When Y₅Os₂Si (space group I4/mcm) is calculated with r²SCAN, the shear modulus μ is 29 GPa and the Young's modulus E is 76 GPa.
When IrOs2Te6 (space group Pbca) is calculated with r²SCAN, the shear modulus μ is 89 GPa and the Young's modulus E is 218 GPa.
We ran r2SCAN+rVV10 on Al₅Nb₃O₁₂ (space group Cmcm) and found that its shear modulus μ is 131 GPa and its Young's modulus E is 316 GPa.
We ran r²SCAN on Ni₂Mn₈N₉ (space group Cmmm) and found that its shear modulus μ is 114 GPa and its Young's modulus E is 289 GPa.
We ran r2SCAN+U on Pt₂VO₆ (space group C2/m) and found that its shear modulus μ is 63 GPa and its Young's modulus E is 171 GPa.
When Sc₂W₄Si₃C₃ (space group C2/m) is calculated with r²SCAN, the shear modulus μ is 86 GPa and the Young's modulus E is 227 GPa.
When CuIn₂PS₂ (space group I4̄m2) is calculated with r²SCAN, the shear modulus μ is 29 GPa and the Young's modulus E is 76 GPa.
When MgBeTi2V2O8 (space group C2221) is calculated with r2SCAN+U, the shear modulus μ is 88 GPa and the Young's modulus E is 227 GPa.
We ran r2SCAN+rVV10 on Ge₃Te₂Cl₆ (space group P1̄) and found that its shear modulus μ is 3 GPa and its Young's modulus E is 9 GPa.
We ran PBEsol on Ta₂O₃F₃ (space group I2₁3) and found that its shear modulus μ is 65 GPa and its Young's modulus E is 168 GPa.
When GaRh3O6 (space group R3) is calculated with r²SCAN, the shear modulus μ is 104 GPa and the Young's modulus E is 273 GPa.
We ran r2SCAN+rVV10 on HgCd₂BeTe₄ (space group Pmm2) and found that its shear modulus μ is 17 GPa and its Young's modulus E is 46 GPa.
We ran PBEsol on BeW₆O₁₂ (space group R3) and found that its shear modulus μ is 86 GPa and its Young's modulus E is 215 GPa.
We ran r²SCAN on Mn₅Fe₂H₁₃ (space group P1̄) and found that its shear modulus μ is 42 GPa and its Young's modulus E is 106 GPa.
We ran r2SCAN+rVV10 on HfRuIr₂Ga₂ (space group P3̄m1) and found that its shear modulus μ is 94 GPa and its Young's modulus E is 250 GPa.
We ran r²SCAN on LaFe₆Pt₂InSb₂₄ (space group R3̄) and found that its shear modulus μ is 65 GPa and its Young's modulus E is 160 GPa.
When CaZr(BO3)2 (space group R-3) is calculated with r²SCAN, the shear modulus μ is 59 GPa and the Young's modulus E is 152 GPa.
We ran r2SCAN+U on LiAgCu2O4 (space group C2/m) and found that its shear modulus μ is 29 GPa and its Young's modulus E is 77 GPa.
We ran PBEsol on BaSr₂Hf₆N₉ (space group P3̄1m) and found that its shear modulus μ is 133 GPa and its Young's modulus E is 322 GPa.
When CdAl2GeP4 (space group I-42m) is calculated with r²SCAN, the shear modulus μ is 45 GPa and the Young's modulus E is 115 GPa.
When MgNiTiO(PO₄)₂ (space group Pnma) is calculated with r2SCAN+U, the shear modulus μ is 39 GPa and the Young's modulus E is 93 GPa.
When Mg₃H₄O (space group P3m1) is calculated with r²SCAN, the shear modulus μ is 20 GPa and the Young's modulus E is 49 GPa.
When Tl2AgAl3Si3O12 (space group Cc) is calculated with r²SCAN, the shear modulus μ is 26 GPa and the Young's modulus E is 59 GPa.
We ran r²SCAN on ZnGaON (space group R3m) and found that its shear modulus μ is 76 GPa and its Young's modulus E is 199 GPa.
When Ag₂InAlTe₄ (space group I4̄) is calculated with r²SCAN, the shear modulus μ is 16 GPa and the Young's modulus E is 42 GPa.
When Ho₃AsSeS (space group P3m1) is calculated with r2SCAN+rVV10, the shear modulus μ is 56 GPa and the Young's modulus E is 141 GPa.
When Zr₃NbBe₂B₆ (space group P6/mmm) is calculated with r²SCAN, the shear modulus μ is 218 GPa and the Young's modulus E is 492 GPa.
We ran r2SCAN+rVV10 on LiY₃MgAs₄ (space group P2/m) and found that its shear modulus μ is 53 GPa and its Young's modulus E is 128 GPa.
When TmCuMgS3 (space group R3m) is calculated with r2SCAN+rVV10, the shear modulus μ is 30 GPa and the Young's modulus E is 79 GPa.
When Cu₃HfTa₃O₁₁ (space group C2/c) is calculated with r2SCAN+U, the shear modulus μ is 47 GPa and the Young's modulus E is 129 GPa.
As measured, SnSe (Pnma) has a Young's modulus of 26.4 GPa (ultrasonic pulse echo). As measured, SnSe (α, Pnma) has a shear modulus of 16 GPa. We ran r2SCAN+rVV10 on rock-salt tin(II) selenide (space group Fm3̄m) and found that its shear modulus μ is 33 GPa and its Young's modulus E is 83 GPa.
When BaAgCuSiTe₄ (space group P3₁) is calculated with r²SCAN, the shear modulus μ is 18 GPa and the Young's modulus E is 46 GPa.